{"compound": "ordered Zn0.5Cd0.5S0.25Se0.25Te0.5", "space_group": "Fmm2", "method": "PBEsol", "heat of formation [eV/atom]": -0.5}
{"compound": "Co2FeGe8Ni", "space_group": "Immm", "method": "PBEsol", "polycrystalline shear wave velocity [km/s]": 2.674, "Debye temperature (elastic) [K]": 350.6}
{"compound": "Pb4S3Se2Sn", "space_group": "Imm2", "method": "r2SCAN", "lowest optical phonon frequency at Γ (imaginary shown as negative) [1/cm]": -119.8}
{"compound": "AsLi2Tl", "space_group": "Fm-3m", "method": "mTASK", "average electron effective mass [m_0]": 0.15}
{"compound": "MgZnSeS", "space_group": "P1", "system": "-2.4% biaxial strain in the (001) plane", "method": "B3LYP", "calculated lowest direct bandgap [eV]": 3.233}
{"compound": "W2CoRu5", "space_group": "I4/mmm", "method": "HSE06", "incompressibility [GPa]": 344}
{"compound": "AsB4PSb2", "space_group": "Pmm2", "system": "external pressure of 12 GPa", "method": "B1WC", "calculated lowest direct bandgap [eV]": 0.969}
{"compound": "ordered CoSi1.5Ge0.5", "space_group": "Pn-3m", "method": "PBEsol", "V/N [Å³/atom]": 13}
{"compound": "As3Ga3InN", "space_group": "Pmm2", "method": "HISS", "remark": "doubtful", "calculated energy gap [eV]": 0.7}
{"compound": "In2PdSc", "space_group": "P4/mmm", "method": "PET-MAD-S 1.6 (machine-learned potential)", "G_VRH [GPa]": 34.42, "VRH-averaged elastic modulus E [GPa]": 90.53, "elastic modulus C11 [GPa]": 109.7, "elastic modulus C12 [GPa]": 58.32, "elastic modulus C13 [GPa]": 71.95, "elastic modulus C33 [GPa]": 113.4}
{"compound": "TiAgCu", "space_group": "I4mm", "method": "PBEsol", "remark": "without LO-TO splitting", "top zone-centre optical mode [1/cm]": 257}
{"compound": "C3Si2Zr", "space_group": "Imm2", "method": "PBEsol", "heat of formation [eV/atom]": -0.1}
{"compound": "Hg2Mg3S4Se", "space_group": "R3m", "method": "PBEsol", "V/N [Å³/atom]": 24}
{"compound": "ordered CdBeS1.5Se0.5", "space_group": "R3m", "system": "-0.5% uniaxial deformation along [1-100]", "method": "PBEsol", "V/N [Å³/atom]": 20}
{"compound": "Ga3Sb2", "space_group": "P-3m1", "method": "SCAN", "electronic DOS in a window of about ±0.2 eV centered on the Fermi energy [states/eV per atom]": 0.366}
{"compound": "Sn2GeSiO8", "space_group": "C2/m", "method": "PBEsol", "incompressibility [GPa]": 225}
{"compound": "Ge5P6Sn", "space_group": "Cm", "system": "external pressure of 3 GPa", "method": "r²SCAN+D3(BJ)", "calculated energy gap [eV]": 0.0}
{"compound": "ordered Cs0.5Rb1.5KAs", "space_group": "P3m1", "system": "+2% uniaxial deformation along [0001]", "method": "SevenNet-0 (machine-learned potential)", "remark": "without LO-TO splitting", "top zone-centre optical mode [1/cm]": 96}
{"compound": "F3P", "space_group": "Ama2", "system": "external pressure of 2 GPa", "method": "HSE06+D3(BJ)", "calculated energy gap [eV]": 7.3}
{"compound": "CuInSSe", "space_group": "I2_12_12_1", "method": "PBEsol", "lowest optical phonon frequency at Γ (imaginary shown as negative) [1/cm]": 61.76}
{"compound": "Cu2Ti", "space_group": "P6/mmm", "method": "BEEF-vdW", "heat of formation [eV/atom]": -0.1}
{"compound": "Cu4KNb2S8Tl", "space_group": "Pm", "system": "(100) in-plane biaxial strain of -2%", "method": "MACE-MPA-0 (machine-learned potential)", "E(ε) − E(0) [meV atom⁻¹]": 2.885, "mean in-plane stress (negative in compression) [GPa]": -0.977}
{"compound": "PtRuScZr", "space_group": "F-43m", "method": "MS2", "V/N [Å³/atom]": 17}
{"compound": "As2LaNi2", "space_group": "I4/mmm", "system": "(001) in-plane biaxial strain of +1.5%", "method": "PBEsol+DMFT", "largest persistent d-electron local moment in the paramagnet [μ_B]": 0.036, "max. d-shell μ_inst [μ_B]": 0.974, "quasiparticle mass enhancement factor m*/mb": 1.206}